DFT results

At the r2SCAN+rVV10 level, the (10-2) surface of LaP7 (space group #14) (remark: may be polar) shows a specific surface energy of 0.95 J m⁻².
At the r2SCAN+rVV10 level, the (100) surface of Na3GeTe3 (space group #14) shows a specific surface energy of 0.31 J m⁻².
According to r2SCAN, ScHf3N4 (space group #221) (face: (1 1 1)) has a γ_(111) for the most stable termination of 2.52 J m⁻² and a work function Φ of the (111) surface (lowest-energy termination) of 1.65 eV.
According to r2SCAN, harmonic, Sr3Ta4O12F2 (space group #166) has a minimum optical phonon frequency at q = 0 (r2SCAN, imaginary given as negative) of -19 cm⁻¹, a r2SCAN maximum zone-center phonon frequency without the nonanalytic correction of 888 cm⁻¹, a minimum r2SCAN phonon frequency at cell-doubling zone-boundary points (negative if imaginary) of -7 cm⁻¹, a wavenumber of the largest imaginary mode at the r²SCAN level (written as negative, 0 if absent) of -19 cm⁻¹ and a maximum phonon frequency (r2SCAN) of 891 cm⁻¹.
At the LDA against the same mixture relaxed again level, Th5OsPt4 (space group #87) (compare: mixture) shows an energy above the competing phase assemblage in the local-density approximation of 15 meV per atom.
At the r2SCAN level, Cd4TeS3 (space group #215) shows a mass density of 5.07 g cm⁻³, an energy above the convex hull of competing phases of 34 meV per atom and an atomization energy per atom of 2.64 eV/atom.
According to r2SCAN+rVV10, the (110) surface of K2Pt2Sn (space group #15) has a specific surface energy of 0.66 J m⁻².
According to the study of a defect (r2SCAN, along one configuration coordinate), a substitutional Mn impurity at the Al site (MnAl) in cubic AlP has a FWHM of the defect emission band at 300 K of 0.28 eV and a Huang-Rhys factor of the defect of 4.6.